ZnBeSe₂ [Pmc2₁, no. 26]; r2SCANh; energy of formation: -0.92 eV per atom
LuNbB₄ [P6/mmm, no. 191]; r2SCAN meta-GGA; volume: 10.0 Å³ per atom
SrBi₂F₈ [C2/m, no. 12]; HSE06 hybrid DFT; computed band gap: 5.84 eV
Ge₂SiO₆ [C2, no. 5]; r2SCAN+rVV10; shear modulus: 32 GPa; Young's modulus: 79 GPa
MgCd₂MnTe₄ [Pmn2₁, no. 31]; r2SCAN+rVV10; density: 5.05 g/cm³; energy above competing phases: 11 meV/atom; cohesive energy: 2.89 eV/atom
Cr₂TaO₆ [C2/m, no. 12], transition: Néel; r2SCAN+U+rVV10 fit to orders; mean-field Néel temperature by the fit to orders: 628 K; Curie-Weiss temperature by the fit to orders: 628 K; magnon bandwidth by the fit to orders: 242 meV
BaCdAs [Cmcm, no. 63]; r2SCAN meta-GGA; net moment: 0.00 μB per atom
SrSc₂F₈ [C2/m, no. 12]; r2SCAN meta-GGA; net moment: 0.00 μB per atom